DFT results

| Crystal | Symmetry | Case | Theory | Remark | Result |
|---|---|---|---|---|---|
| the reaction MoHCp(CO)3* → MoCp(CO)3* + H* on Mo(110) precovered with 9.1 CO per nm² | - | 1.75 nm² cell | rev-vdW-DF2 | - | TS Mo···H distance (bond cleavage) 2.35 Å; imaginary frequency of the transition state (magnitude, rigid slab) 484 cm⁻¹; net QTAIM charge on the adsorbate in the transition state -2.28 e; E_ZPE(TS) − E_ZPE(IS) -0.04 eV |
| a-In–Ga–Zn–O with cation ratio In:Ga:Zn = 5:1:6 | - | O atom (bonded to 2 In and 2 Zn; 2.55 Å from the defect) at an O vacancy with one H 2.1 Å away (charge -1; as H on metal; the missing O was bonded to 2 In and 2 Zn; the metals nearest to the vacant site are In at 1.4 Å, Zn at 2.2 Å, Zn at 2.6 Å, Zn at 2.7 Å and In at 2.7 Å) | r2SCAN meta-GGA | such values missed their lab check; a learned potential made the glass; the structure isn't a minimum in HSE06; it may ionize in a larger cell; metals trap two of the electrons, and in HSE06 such forms are almost never as stable as charge +1 | ¹⁷O quadrupolar coupling constant C_Q 1.97 MHz; ηQ 0.84 |
| ordered Hf0.5Zr0.5O2 | Pc | complex of interstitial H and a La-on-Hf substitution, polar orthorhombic phase, Hf and Zr in alternate (001) planes, charge +1, spin 1/2, about C1 symmetry, nucleus: Zr with 7 O at 2.01 to 2.35 Å, 2.11 Å from the atom with the most spin | r2SCAN on HSE06 geometries | a lower, rearranged state exists; the isotropic part lacks core polarization; in a test radical the isotropic part was over 25% off the all-electron value | anisotropic component (A∥ − A_iso)/2 of the ⁹¹Zr hyperfine tensor 0.76 MHz |
| electron-impact ionization of the gaseous pyridine adduct of Co(CO)2(NO) yielding the pyridine cation, neutral Co(CO)2(NO) and 2 electrons | - | py: pyridine | ωB97M-V//ωB97X-D3(BJ) | not checked against measurements; spin-contaminated | 0 K thermochemical threshold energy 10.19 eV |
| zinc-blende ZnS | F-43m | Na on Zn's site next to a vacancy of Zn, in its lowest form at each charge | r2SCAN meta-GGA | the pair may not be bound; not checked against measurements | ΔV_rel (q = -3, EF = EV) 4.4 Å^3; trace of the relaxation volume tensor for q = -3, EF at the CBM -23.7 Å^3; min. slope of formation energy vs. (001) biaxial tensile strain across orientational variants of the defect, q = -3, EF = VBM -24 meV/%; upper bound over defect orientations of the formation energy change per unit tensile biaxial strain in the (001) plane, charge -3, Fermi level at VBM -4 meV/%; strain derivative of the defect formation energy for uniaxial stress along [110] (tensile strain positive), charge state -3, EF at the VBM, minimum over defect orientations -17 meV/%; max. dE_f/dε over orientations (uniaxial stress ∥ [110], tensile ε > 0, q = -3, EF = E_VBM) 2 meV/% |
| (0001) Al0.25Ga0.75N capped with Al2O3 | - | interstitial H (charge -1; 4.8 Å into the Al0.25Ga0.75N from the interface at the N face (000-1) of Al0.25Ga0.75N; nearest its centre are H at 0.0 Å, Al at 1.7 Å and Ga at 1.8 Å) in a stack | PBEsol on HSE06 geometries | atoms' shifts narrowly missed their lab check; one small model of the interface; the glass has partly ordered | defect-induced Ga 2p core-level binding-energy shift without final-state effects, for an individual atom 3.7 Å from the defect centre -0.42 eV; defect-induced Al 2p core-level binding-energy shift without final-state effects, for an individual atom 3.8 Å from the defect centre -0.43 eV |
| amorphous Si2N2O with 1.7 × 10¹⁴ NH2/cm², 3.4 × 10¹⁴ OH/cm² and 3.4 × 10¹⁴ NH/cm² | - | etch step (*NH)(*O)Si(OH)2 + H2O(g) → (*NH)Si(OH)3 + *OH (H2O breaking the Si-O back bond; once the site has reacted with 1 H2O), reaction site: Si, initial bonds to O: 1.62, 1.63 and 1.66 Å, to N: 1.71 Å, bond broken: 1.66 Å, cell area: 1.18 nm² | RPBE//r2SCAN+rVV10 | not checked against measurements; one patch of a glass that a learned potential made; one site of one small amorphous model; the surface is metastable, as it has a lower form | adsorption energy E_ads before reaction (negative = exothermic) -0.43 eV; reaction energy ΔE at the best site identified (product minus isolated reactants) -0.25 eV |
| In-Zn-O in the amorphous phase (In:Zn at. ratio 5:1) | - | In atom (bonded to 5 O at 2.07 to 2.22 Å) (the lower in coupling of 2 such), melt-quench model no. 7, without defects | r2SCAN with semicore states | such values missed their lab check, which had only other elements; a learned potential made the glass | C_Q (e²qQ/h) of ¹¹⁵In 322 MHz |
| beta-Ga2O3 | C2/m | Be on Ga's site next to Sn on Ga's site, charge +1, spin 1/2, on the Ga site with 4 O at a mean 1.84 Å and the Ga site with 6 O at a mean 2.00 Å, about Cs symmetry, nucleus: Ga with 6 O at 1.92 to 2.10 Å, 2.1 Å from the atom with the most spin, mean of 2 alike | HSE06 hybrid DFT | - | CQ(⁶⁹Ga) 20.7 MHz; quadrupolar asymmetry parameter ηQ 0.13; spin density integrated over the atom's Voronoi cell -0.006 electrons; s-orbital spin population in the atom's PAW sphere -0.003 electrons; l = 1 component of the spin population in the atom's PAW sphere -0.006 electrons; Nd↑ − Nd↓ in the atom's PAW sphere -0.001 electrons |
| rutile stannic oxide | P42/mnm | Tc-on-Sn substitution, charge +1, spin 1, about C2h symmetry, nucleus: O with 1 Tc at 1.99 Å and 2 Sn at 2.09 to 2.10 Å, 1.99 Å from the atom with the most spin, mean of 2 alike | HSE06 hybrid DFT | - | l = 1 component of the spin population in the atom's PAW sphere 0.046 electrons |
| Mo solute atom at the Σ3 (111) symmetric tilt grain boundary about [1-10] in fcc Ir | - | area per solute atom of 0.77 nm² | RPBE | only its sign in r2SCAN was checked against measurements | ΔW_sep per solute atom (Rice-Wang), solute at the most stable site of either fracture surface, negative for embrittlement -0.23 eV |
| amorphous Ga-Zn oxide (Ga:Zn = 1:5) | - | O atom (bonded to 4 Zn; 2.94 Å from the defect) at interstitial H (charge -1; as a hydroxyl; nearest metals Zn at 2.3 Å, Zn at 2.3 Å, Ga at 2.4 Å, Zn at 2.4 Å and Zn at 2.6 Å) | HSE06 on r2SCAN geometries | such values missed their lab check; a learned potential made the glass; it may ionize in a larger cell; metals trap two of the electrons, and in HSE06 such forms are almost never as stable as charge +1 | ¹⁷O quadrupolar coupling constant C_Q 2.84 MHz |
| the reaction HfH(NH2)CpCl* → HfH(NH2)(Cp)* + Cl* on Hf/N-terminated HfN(100) | - | - | rev-vdW-DF2 | - | TS Hf···Cl distance (bond cleavage) 3.46 Å; imaginary frequency of the transition state (magnitude, rigid slab) 47 cm⁻¹; net QTAIM charge on the adsorbate in the transition state -0.90 e; E_ZPE(TS) − E_ZPE(IS) -0.03 eV |
| bare ZrN(100) | - | ordered monolayer of the phosphonic acid C18H39O3P (R-PO(OH)2 → RPO3H* + ½ H2, R = octadecyl) | rev-vdW-DF2 | this kind of calculation missed its lab check | molecular areal density of lowest energy per molecule (candidates 3.18, 3.82 and 4.77) 3.82 molecules/nm² |
| m-hafnia | - | complex of interstitial Cu and a Sc-on-Hf substitution, lowest-energy configuration for each charge state | HSE06 hybrid DFT | the supercell may bias an open shell's anisotropy; not checked against measurements | gradient of formation energy against tensile biaxial strain, (001) plane, charge +1, p-type limit (EF at VBM) -106 meV/%; strain coefficient of the formation energy for uniaxial stress along [100], tension positive, charge state q = +1, EF = VBM -53 meV/% |
| gallium(III) arsenide | - | Re-on-Ga substitution, charge 0, atom: As with 1 Re at 2.40 Å and 3 Ga at 2.48 Å, 2.4 Å from the defect | PBEsol ΔSCF on r2SCAN geometries | such values missed their lab check; one k-point can split like atoms by about 0.3 eV | change in arsenic 3d binding energy from its perfect-crystal value -0.09 eV |
| intermediate of the gas-phase ligand exchange Cu(dmap)2 + SiH2Cl2 → CuH(dmap) + SiHCl2OCH(CH2N(CH3)2)(CH3) | - | doublet, with both the old and the new bonds; dmap: 1-dimethylamino-2-propoxide | r2SCAN-D4//ωB97X-D3(BJ) | not checked against measurements | enthalpy minus the summed enthalpies of the isolated reactants, all at 298 K -49.0 kJ mol⁻¹ |
| gas-phase formation of RuH2(O)F2 and HF from RuH(O)F3 and H2 by protonolysis | - | - | transition-state theory with Eckart tunneling on PBE0-D3(BJ)//ωB97X-D3(BJ) | the same calculation in ωB97M-V missed its lab check on rates; a species has a lower, rearranged form | base-10 logarithm of the limiting high-pressure rate constant k∞ in cm³ molecule⁻¹ s⁻¹ at 100 °C -25.7; base-10 logarithm of the limiting high-pressure rate constant k∞ in cm³ molecule⁻¹ s⁻¹ at 200 °C -22.9; base-10 logarithm of the limiting high-pressure rate constant k∞ in cm³ molecule⁻¹ s⁻¹ at 300 °C -21.0; base-10 logarithm of the limiting high-pressure rate constant k∞ in cm³ molecule⁻¹ s⁻¹ at 400 °C -19.6 |
| reaction Ti(CH3)* + H* → Ti* + CH4* on Si/Ti-terminated C54-TiSi2(131) (axes a < b < c) | - | - | RPBE//rev-vdW-DF2 | this method puts whole depositions too far uphill | ΔE_rxn (species adsorbed separately) -0.02 eV |
| bare Re(0001) surface | - | reaction TiCl4 → TiCl3* + Cl* (dissociative adsorption), 1.05 nm² supercell | r2SCAN+rVV10 | this method missed its lab check on barriers; a higher saddle may lie on the way; other bonds change too; the saddle covers only a later part of the step | transition-state energy relative to the adsorbed state 0.40 eV; ΔE‡ measured from the infinitely separated reactants -2.77 eV |
| zinc(II) oxide | - | complex of a Na-on-Zn substitution and a N-on-O substitution, charge +2, spin 1, about C1 symmetry, nucleus: O with 4 Zn at 1.93 to 1.98 Å, 3.15 Å from the atom with the most spin | PBEsol on HSE06 geometries | - | isotropic ¹⁷O hyperfine constant A_iso -4.77 MHz; ¹⁷O anisotropic HFCC A_aniso (A∥ = A_iso + 2A_aniso) -1.81 MHz; nuclear quadrupole coupling constant of ¹⁷O -0.49 MHz; spin density integrated over the atom's Voronoi cell 0.021 electrons |
| Al(CH3)2* + RuF5* -> Al(CH3)2F* + RuF4* on Al/Ru-terminated RuAl (110) | - | - | RPBE//rev-vdW-DF2 | this method puts whole depositions too far uphill | ΔE_rxn (species adsorbed separately) -1.47 eV |
| a-In–Ga–Zn–O with cation ratio In:Ga:Zn = 3:2:1 | - | O atom (neighbours In at 2.06 Å (which has 5 O), In at 2.07 Å (6 O), In at 2.13 Å (5 O)), defect-free, melt-quenched sample 6, broadened by 1 eV, energy scale aligned to the experimental peak of ZnO | r2SCAN with a full core hole | such values missed their lab check; a learned potential made the glass | O K-edge absorption threshold (taken at a cross-section of 0.25 Mb) 531.48 eV; centre of gravity of the oxygen K-edge X-ray absorption spectrum over 528–548 eV 538.24 eV; location of the 1st of 3 maxima in the O K-edge absorption cross-section 533.0 eV; position of the 2nd of 3 oxygen K-edge absorption peaks 536.6 eV; O K-edge photoabsorption peak location (no. 3 of 3) 538.6 eV |
| extra F atom at an interstitial site in an m-ZrO2(010) stack between TiN(001) electrodes, O-enriched by 5.5 per nm² | - | in the electrode, 2.4 Å from interface 1, 9.2×10¹³ cm⁻² | r2SCAN meta-GGA | one site in one model; the defect moves or rebonds away from this site | shortest interatomic distance from the F atom to a bonded neighbor, Ti 2.120 Å; qB(F), the net Bader charge -0.86 e |
| rhombohedral LAO | - | Sr-on-La substitution, lowest-energy configuration for each charge state | DD-r2SCAN | rough, as the host's stress is far from linear; the supercell may bias an open shell's anisotropy; not checked against measurements | lowest eigenvalue of the elastic dipole tensor in charge state 0 (positive for lattice expansion) -2.8 eV; intermediate eigenvalue of the elastic dipole tensor in charge state 0 (positive for lattice expansion) 1.2 eV; highest principal component of the elastic dipole tensor, P_max (charge state 0, positive for expansion of the host) 4.4 eV |
| amorphous InGaZnO4 (a-InGaZnO4) | - | In atom (neighbours O at 2.15, 2.17, 2.19, 2.40 and 2.59 Å; H at 1.71 Å; nearest metal Zn at 3.00 Å; 1.71 Å from the defect) at an O vacancy holding one H (charge -1; as H on metal; the missing O was bonded to 1 In and 2 Ga; nearest metals Ga at 1.7 Å, Ga at 1.8 Å, In at 2.4 Å, Zn at 2.8 Å and Zn at 3.2 Å) | HSE06 ΔSCF on r2SCAN geometries | not checked against measurements; a learned potential made the glass; metals trap two of the electrons, and in HSE06 such forms are almost never as stable as charge +1; without the cell's charged background, about 0.2 eV higher per unit of positive charge | In 3d core-level shift (CLS) from the mean In binding energy in the pristine film -0.29 eV |
| wurtzite GaN | P63mc | Li on Ga's site next to Mg on Ga's site, net spin 1 μB at charge 0 and 2 μB at charge -1, in a metastable form at charge -1 | DD-r2SCAN | - | transition level ε(-/0) measured from the VBM 2.92 eV; transition level ε(-/0) measured down from the CBM 0.77 eV |
| InP | F-43m | Mg on In's site at the P core of the 90° Shockley partial, Burgers vector 1/6⟨112⟩, line along ⟨110⟩, glide plane (111), core structure: glide set, with the double-period reconstruction, one defect per 16.7 Å of line | r2SCAN meta-GGA | this method missed its lab check in Si; includes the potential of a charged line, which depends on the cell | Eb to the dislocation (q = -1, Eb > 0 attractive) 0.57 eV |
| amorphous SiO2 with a free OH coverage of 1.4 per nm² | - | reaction Si* + 2 Al(CH3)3(g) → [2 Al in Si's place, with 2 CH3 adsorbed]* + Si(CH3)4(g) at a top Si atom (originally bonded to 4 O), 1.45 nm² supercell | ωB97M-V//r2SCAN+rVV10 | not checked against measurements; a state may be metastable; another Si also takes a fifth neighbour, which the equation doesn't show; one patch of a glass that a learned potential made; the site is in a strained three-membered ring; the surface is metastable, as it has a lower form | conversion energy ΔE_conv -4.94 eV |
| the reaction SiH3Cl* → SiH3* + Cl* on Si-terminated NiSi2(111) precovered with 5.2 CH2CHCH2 per nm² | - | 1.15 nm² cell | harmonic transition-state theory on RPBE//rev-vdW-DF2 | the surface itself rearranges; the layer has a lower arrangement that the search missed; the layer rearranges into a higher form than its reference, and a lower one may exist; the search may have missed a lower arrangement of the layer; only an estimate, as no saddle converged | log10 of the reverse rate constant in s⁻¹ at 300 °C, per site at unit coverages -8.8 |
| a shorted capacitor of wurtzite Al0.67Sc0.33N (0001) between W(110) electrodes | - | 8 cation planes thick, ordered alloy with zigzag chains of the rarer cation, bcc W strained to fit the film, abrupt single-domain model, with 1 N added for each outermost cation at its top interface, at the bottom electrode | LDA on r2SCAN+rVV10 geometries | the same calculation in r2SCAN+rVV10 missed its lab check; an electrode reconstructed; includes any change in the interface's bonding | electron barrier change ΔΦn upon polarization switching (away from the electrode minus toward it) -0.23 eV |
| In-Zn-O in the amorphous phase (In:Zn at. ratio 2:1) | - | O atom (bonded to 4 In; 2.32 Å from the defect) at an O vacancy (charge +2; the missing O was bonded to 3 In and 1 Zn; nearest metals In at 2.3 Å, Zn at 2.4 Å, In at 2.7 Å, In at 2.8 Å and In at 3.0 Å) | r2SCAN meta-GGA | such values missed their lab check; a learned potential made the glass; includes a lasting rearrangement of the glass | ¹⁷O quadrupolar coupling constant C_Q -2.17 MHz; ηQ 0.81 |